HfZr2TiO8 (Pm), +2% biaxial strain in the (001) plane / r2SCAN / elastic strain energy 4.894 meV per atom / direction-averaged in-plane stress σip (positive for tension) 1.974 GPa
rhombohedral Ti2AlN (R-3m, no. 166) / PET-OMat-S (machine-learned potential) / energy relative to the P63/mmc phase 51.00 meV per atom
foordite (tin niobate), -2.4% axial strain in the [100] direction / HSE06 / theoretical lowest direct bandgap 2.599 eV
rock-salt magnesium selenide (Fm-3m, no. 225), -1.5% axial strain in the [111] direction / PET-MAD-S 1.6 (machine-learned potential) / mean κ_lat (T = 300 K) 10.90 W/(m K) / phonon thermal conductivity κph in the plane normal to c at room temperature 10.57 W/(m K) / lattice thermal conductivity κL along c at room temperature 11.58 W/(m K) / average κL at room temperature (isotopically pure) 11.24 W/(m K)
tetragonal LaFe2C2 (I4/mmm, no. 139) / MACE-MPA-0 (machine-learned potential) / E_form -0.28 eV/atom
Hf2FeCoAl8 (I4/mmm) / PET-OMat-S (machine-learned potential) / E_form -0.31 eV/atom
tetragonal Ag2ScBO4 (I-4, no. 82) / HSE06 / conduction-band effective mass 0.47 mₑ
trigonal Ga2AlN2P (P3m1, no. 156) / r2SCAN / DOS near EF (about ±0.4 eV) 0.051 states/eV per atom
tetragonal CsRbInGaO4 (I-4, no. 82) / PBEsol / volume per atom 18.4 A^3/atom
monoclinic Ag2HgGeS3Te (Cm, no. 8), +1.5% (001) biaxial strain / r2SCAN / length of lattice vector a 8.467 Å / cell parameter along the b axis 8.163 Å / c-axis lattice parameter 7.131 Å / mass density 5.867 g/cm3 / mean nearest-neighbor separation 2.407 Å / min. Hg–1NN distance 2.628 Å
RhNi (P4/mmm) / PET-OMAD-S (machine-learned potential) / elastic tensor component C44 155.8 GPa / Poisson's ratio (Voigt–Reuss–Hill average) 0.301 / longitudinal wave velocity of the polycrystalline aggregate 6.079 km/s / vt (polycrystal) 3.242 km/s / Debye temperature ΘD from the average sound velocity 471.2 K
monoclinic Zn2La2CuAgP4 (Cm, no. 8) / r2SCAN / mh* (harmonic average over directions) 0.304 mₑ
tetragonal ZnAlBO4 (I-4, no. 82), +0.8% (001) biaxial strain / r²SCAN+D4 / elastic strain energy 0.791 meV per atom / direction-averaged in-plane stress σip (positive for tension) 1.584 GPa
monoclinic Zr2Pt2S2Te3Se3 (Cm, no. 8) / rVV10 / DOS near EF (about ±0.4 eV) 0.261 states/eV per atom / alloy formation enthalpy from the Pm parent compounds ZrPtSSe3 and ZrPtSTe3 20.20 meV per atom
hexagonal SrCu3Si2 (P6/mmm, no. 191) / WC / DOS near EF (about ±0.2 eV) 0.379 states/eV per atom
Nb2W2CN3 (Pmm2) / PBEsol (remark: without LO-TO splitting) / highest optical phonon frequency at Γ 639 cm^-1
In3Al2N2As3 (R3m) / HSE12s / theoretical band-gap energy 0.00 eV
orthorhombic CaSbNO2 (Ima2, no. 46) / MACE-MPA-0+D3(BJ) (machine-learned potential) (remark: without LO-TO splitting) / highest optical phonon frequency at Γ 840 cm^-1
K2AcAlSe4 (P2/m) / r²SCAN+SOC / theoretical lowest direct bandgap 1.077 eV
tetragonal RbClF (I4/mmm, no. 139) / TASK (remark: doubtful) / mh* (harmonic average over directions) 5.063 mₑ
Ni2Se (Cmcm) / HSE06 / DOS near EF (about ±0.2 eV) 0.523 states/eV per atom
rhombohedral Pb3Mg2S5 (R-3m, no. 166) / r2SCAN / volume per atom 23.0 A^3/atom
monoclinic Ni4NbWAl6 (C2/m, no. 12) / PET-OMat-S (machine-learned potential) / volume per atom 13.6 A^3/atom
anatase (titania), applied [001]–[100] shear of +1.5% / r²SCAN+D3(BJ)-ATM (remark: doubtful: the differences between the cells may be largely numerical noise or rounding) / lowest Γ-point phonon frequency excluding acoustic modes (imaginary reported as negative) 141.7 cm^-1